First-principles data

| formula | system | functional | remark | result |
|---|---|---|---|---|
| product complex of the gas-phase protolysis Cu(iPr-amd) + HCl → CuCl + HiPr-amd | singlet; HiPr-amd: N,N'-diisopropylacetamidine, iPr-amd: N,N'-diisopropylacetamidinate | PBE0-D3(BJ)//ωB97X-D3(BJ) | not checked against measurements | enthalpy at 298 K relative to the separated reactants -279.1 kJ/mol |
| MoOCl4 adsorbed at the bare (111) facet of Cu2O | non-dissociative adsorption, θ = 0.81 nm⁻² | rev-vdW-DF2//r2SCAN+rVV10 | not checked against measurements; partly dissociated, with a bond stretched by over 18%; the gap nearly closes, so it's sensitive to the cell and method; distant slab atoms move, so it may depend on the cell's size; the surface is metastable, as it has a lower form; at best metastable, as a reacted form is lower in r2SCAN+rVV10 | adsorption energy (negative if bound) -3.04 eV |
| reaction Rh(MeCp)* + H* → Rh* + MeCpH* on Rh(111) | MeCpH: 1-methylcyclopentadiene | optB88-vdW//rev-vdW-DF2 | this method puts whole depositions too far uphill | reaction energy (each species adsorbed separately) 0.73 eV |
| one added water molecule (whole or as two hydroxyls) in amorphous In-Ga oxide (In:Ga = 2:1) | at a site beside a void where it rests at charge 0 as two hydroxyls, with O bonded to Ga at 1.88 Å, Ga at 1.98 Å, and O bonded to In at 2.14 Å, In at 2.20 Å, Fermi level at the conduction band minimum, against water vapour | DD-PBE0 | a learned potential made the glass; not checked against measurements, and a related check on crystals missed; without dispersion; one site in one model | formation energy (charge 0) -1.34 eV |